| Formula | Space group | System | Functional | Result | experiment |
|---|---|---|---|---|---|
| tetragonal Ba2AlPSe6 | #123 | - | DFT-PBE | density 5.170 g/cm^3; average nearest-neighbor distance 2.721 angstrom; lattice parameter a 5.035 angstrom; c 10.22 angstrom; average nearest-neighbor distance at the 6-coordinate P site 2.512 angstrom | - |
| hexagonal ordered Ba0.5Ca0.5TiO3 | #187 | - | DFT-PBE | density 4.352 g/cm^3; average nearest-neighbor distance 2.147 angstrom; lattice parameter a 5.660 angstrom; c 5.077 angstrom; average nearest-neighbor distance at the 6-coordinate Ti site 1.975 angstrom | - |
| LaBiAl2O6 | P-3m1 | - | DFT-PBEsol | density 6.310 g/cm^3; average nearest-neighbor distance 1.962 angstrom; lattice parameter a 3.615 angstrom; c 11.57 angstrom; average nearest-neighbor distance at the 6-coordinate Bi site 2.363 angstrom | - |
| InGaAl2N4 | Aem2 | - | DFT-PBEsol | density 5.180 g/cm^3; average nearest-neighbor distance 1.929 angstrom; lattice parameter a 6.470 angstrom; unit-cell parameter b 6.414 angstrom; c 9.100 angstrom | - |
| cubic Ba2OsAlSe6 | #225 | - | DFT-r2SCAN | density 6.366 g/cm^3; average nearest-neighbor distance 2.710 angstrom; lattice parameter a 10.03 angstrom; average nearest-neighbor distance at the 2-coordinate Se site 2.506 angstrom | - |
| hexagonal ordered Ir2Ge0.5Si0.5 | #187 | - | DFT-PBE | density 16.81 g/cm^3; average nearest-neighbor distance 2.534 angstrom; lattice parameter a 4.229 angstrom; c 5.544 angstrom; average Ir-site bond length (first coordination sphere) 2.758 angstrom | - |
| orthorhombic Pb2ZrSnO6 | #25 | - | DFT-PBEsol | density 8.494 g/cm^3; average nearest-neighbor distance 2.129 angstrom; lattice parameter a 4.109 angstrom; unit-cell parameter b 8.174 angstrom; c 4.193 angstrom; average nearest-neighbor distance at the 5-coordinate Sn site 2.046 angstrom | - |
| tetragonal TaSnS8 | #89 | - | DFT-PBE | density 4.131 g/cm^3; average nearest-neighbor distance 2.233 angstrom; lattice parameter a 5.570 angstrom; c 7.205 angstrom; average nearest-neighbor distance at the 8-coordinate Sn site 2.917 angstrom | - |
| cubic Y2O3 | Ia-3 | -2% biaxial strain in the (001) plane | DFT-PBEsol | density 5.223 g/cm^3; average nearest-neighbor distance 2.222 angstrom; distance from yttrium to the closest atom in its first coordination shell 2.215 angstrom; longest Y bond length in the first coordination shell 2.316 angstrom; relative change in the (001) interplanar spacing 2.008 % | unstrained Y2O3 (cubic, Mn2O3 type, Ia-3): density 5.01 g/cm³ (X-ray cell dimensions) |
| monoclinic Ge2Sn4S3Se3 | #10 | - | DFT-PBEsol | density 5.635 g/cm^3; average nearest-neighbor distance 2.836 angstrom; lattice parameter a 7.004 angstrom; unit-cell parameter b 4.041 angstrom; c 9.926 angstrom; conventional unit cell angle β 90.06 ° | - |
| CsCl-type ZnPd | - | - | DFT-PBE | density 9.855 g/cm^3; average nearest-neighbor distance 2.659 angstrom; lattice parameter a 3.070 angstrom; average nearest-neighbor distance at the 8-coordinate Zn site 2.659 angstrom | - |
| tetragonal C5HfN8 | #82 | - | DFT-PBEsol | density 4.663 g/cm^3; average nearest-neighbor distance 1.394 angstrom; lattice parameter a 6.745 angstrom; c 5.489 angstrom; average nearest-neighbor distance at the 4-coordinate Hf site 2.067 angstrom | - |
| orthorhombic ScBP2 | #38 | - | DFT-PBEsol | density 3.161 g/cm^3; average nearest-neighbor distance 2.039 angstrom; lattice parameter a 16.96 angstrom; unit-cell parameter b 5.418 angstrom; c 5.381 angstrom; average P-site bond length (first coordination sphere) 1.906 angstrom | - |
| hexagonal WPtS4 | #187 | - | PBE+D3(BJ) | density 7.756 g/cm^3; average nearest-neighbor distance 2.424 angstrom; lattice parameter a 3.242 angstrom; c 11.93 angstrom; average nearest-neighbor distance at the 6-coordinate Pt site 2.419 angstrom | - |
| rhombohedral LiNO3 | #167 | - | DFT (LDA) | density 2.629 g/cm^3; average nearest-neighbor distance 1.409 angstrom; lattice parameter a 4.590 angstrom; c 14.32 angstrom; average nearest-neighbor distance at the 6-coordinate Li site 2.070 angstrom | density 2.38 g/cm³ (given as specific gravity), a = 4.692, c = 15.206 Å (calcite type (NaNO3 structure), hexagonal cell, 293 K) |
| rhombohedral Co3GeSnS2 | #166 | spins alternating (0001) planes | DFT-PBEsol | density 7.333 g/cm^3; average nearest-neighbor distance 2.270 angstrom | - |
| cubic SnPb3 | #225 | - | DFT-PBE | density 9.842 g/cm^3; average nearest-neighbor distance 3.436 angstrom; lattice parameter a 7.935 angstrom; average nearest-neighbor distance at the 8-coordinate Sn site 3.436 angstrom | - |
| Cu2BiBr | P-6m2 | - | DFT-PBE | density 8.104 g/cm^3; average nearest-neighbor distance 2.780 angstrom; lattice parameter a 3.684 angstrom; c 7.250 angstrom; average nearest-neighbor distance at the 7-coordinate Cu site 2.900 angstrom | - |
| cubic PbTiO3 | Pm-3m | started as Pmmm | DFT-PBE | density 8.060 g/cm^3; average nearest-neighbor distance 2.148 angstrom; lattice parameter a 3.967 angstrom; minimum pair distance r_min around Pb sites 2.805 angstrom | a = 3.96 Å (cubic perovskite); PbTiO3 (P4mm): density 7.94 g/cm³ |
| monoclinic YSc2GaN4 | #12 | - | DFT-PBEsol | density 5.429 g/cm^3; average nearest-neighbor distance 2.214 angstrom; lattice parameter a 10.61 angstrom; unit-cell parameter b 3.197 angstrom; c 5.552 angstrom; conventional unit cell angle β 98.56 ° | - |
| LuMg2 | Fd-3m | - | DFT-PBEsol | density 5.104 g/cm^3; average nearest-neighbor distance 3.122 angstrom; lattice parameter a 8.349 angstrom; average nearest-neighbor distance at the 16-coordinate Lu site 3.500 angstrom | - |
| tetragonal Sr2PbNbO6 | #123 | - | DFT-r2SCAN | density 6.436 g/cm^3; average nearest-neighbor distance 2.212 angstrom; lattice parameter a 4.176 angstrom; c 8.453 angstrom; average nearest-neighbor distance at the 6-coordinate Pb site 2.161 angstrom | - |
| orthorhombic TaZr3C2Ge2 | #35 | - | DFT-r2SCAN | density 6.388 g/cm^3; average nearest-neighbor distance 2.205 angstrom; lattice parameter a 7.132 angstrom; unit-cell parameter b 7.151 angstrom; c 6.361 angstrom; average nearest-neighbor distance at the 4-coordinate Ta site 2.325 angstrom | - |
| cubic CsRbAuInCl6 | #216 | - | DFT-PBEsol | density 4.438 g/cm^3; average nearest-neighbor distance 2.776 angstrom; lattice parameter a 10.36 angstrom; average nearest-neighbor distance at the 6-coordinate Au site 2.637 angstrom | - |
| trigonal TiWC | #156 | - | DFT-PBEsol | density 10.96 g/cm^3; average nearest-neighbor distance 2.104 angstrom; lattice parameter a 2.983 angstrom; c 4.792 angstrom; average nearest-neighbor distance at the 3-coordinate W site 2.118 angstrom | - |
| PdIrSi | P-62m | - | DFT (LDA) | density 13.21 g/cm^3; average nearest-neighbor distance 2.394 angstrom; lattice parameter a 6.230 angstrom; c 3.665 angstrom; average nearest-neighbor distance at the 4-coordinate Ir site 2.392 angstrom | - |
| monoclinic HfSiC2 | #6 | - | DFT (LDA) | density 8.131 g/cm^3; average nearest-neighbor distance 1.944 angstrom; lattice parameter a 5.475 angstrom; unit-cell parameter b 3.219 angstrom; c 13.53 angstrom; conventional unit cell angle β 98.88 ° | - |
| Pt2BeSi | Fm-3m | - | DFT-PBEsol | density 13.96 g/cm^3; average nearest-neighbor distance 2.546 angstrom; lattice parameter a 5.881 angstrom; average nearest-neighbor distance at the 8-coordinate Si site 2.546 angstrom | - |
| hexagonal Co7Sn4 | #187 | - | DFT-PBE | density 9.100 g/cm^3; average nearest-neighbor distance 2.496 angstrom; lattice parameter a 4.269 angstrom; c 10.26 angstrom; average Co-site bond length (first coordination sphere) 2.712 angstrom | - |
| tetragonal Nb2Se5 | #139 | - | DFT-PBE | density 3.429 g/cm^3; average nearest-neighbor distance 2.454 angstrom; lattice parameter a 6.834 angstrom; c 12.04 angstrom; average nearest-neighbor distance at the 2-coordinate Se site 2.474 angstrom | - |
| cubic V3Si | #225 | - | DFT-PBEsol | density 5.965 g/cm^3; average nearest-neighbor distance 2.538 angstrom; lattice parameter a 5.862 angstrom; average nearest-neighbor distance at the 8-coordinate V site 2.538 angstrom | V3Si (cubic, Pm-3n): density 5.74 g/cm³ (theoretical density) |
| tetragonal Ca2HgH6 | #139 | - | DFT-r2SCAN | density 4.650 g/cm^3; average nearest-neighbor distance 2.083 angstrom; lattice parameter a 4.030 angstrom; c 12.61 angstrom; average nearest-neighbor distance at the 4-coordinate Ca site 2.315 angstrom | - |